Computed values

| Crystal | Space group | Theory | Remark | Conduction-band effective mass [m_e] |
|---|---|---|---|---|
| ZnTiO3 | Cmc21 | r²SCAN+rVV10 | doubtful | 2.32 |
| Ca$_{6}$OSSi$_{2}$ | C2/m | HSEsol | - | 0.25 |
| Ba3TaN3 | Cmcm | hybrid DFT (HSE06) | - | 0.48 |
| N$_{2}$Se$_{2}$Sr$_{5}$ | C2/m | DFT (PBEsol) | - | 0.24 |